First-principles data

With HISS, we obtain for Cu on Y's site in cubic Y2O3 (Ia-3) (on the Y site with 6 O neighbours at a mean 2.28 Å, net spin 2 μB at charge 0 and 1 μB at charge -1, in a metastable form at charge 0) (remark: such barriers missed their lab check, and real ones can be far lower) a classical activation energy for electron capture at charge 0, from the CC diagram of 2.10 eV and a Marcus activation energy for electron capture by the defect in charge state 0 of 2.07 eV.
With DD-r2SCAN, we obtain for Ca on Ga's site next to Cd on Ga's site in wurtzite GaN (P63mc) (net spin 1 μB at charge -1 and 0 μB at charge -2, in a metastable form at charge -2) (remark: the pair isn't bound at some charges; from an extrapolated curve; such barriers missed their lab check, and real ones can be far lower) a hole capture barrier E_b (classical, CCD, initial charge state q = -2) of 0.66 eV.
Calculations on Cl on N's site in wurtzite AlN (P63mc) (net spin 0 μB at charge +2 and 1 μB at charge +1) with r²SCAN (remark: such barriers missed their lab check, and real ones can be far lower) yield a hole capture barrier E_b (classical, CCD, initial charge state q = +1) of 1.89 eV.
With r²SCAN, we obtain for a W interstitial in ZB AsGa (M_tot = 2 μ_B at q = +2, M_tot = 1 μ_B at q = +1) (remark: from an extrapolated curve; such barriers missed their lab check, and real ones can be far lower) a classical activation energy for electron capture at charge +2, from the CC diagram of 0.42 eV and a hole capture barrier E_b (classical, CCD, initial charge state q = +1) of 0.02 eV.